{"compound": "zinc-blende GeSi", "space_group": "F-43m", "system": "Nb on Ge's site, ordered model, charge +1, Nb relaxed off the site", "method": "DFT (PBEsol)", "remark": "from a small supercell, whose images affect the defect strongly", "minimum principal value of the onsite force-constant tensor Φ_ii of the niobium atom [eV/Å²]": 7.5, "Nb self-force constant in the principal direction of intermediate stiffness [eV/Å²]": 16.6, "Nb self-force constant along the stiffest principal axis [eV/Å²]": 16.6}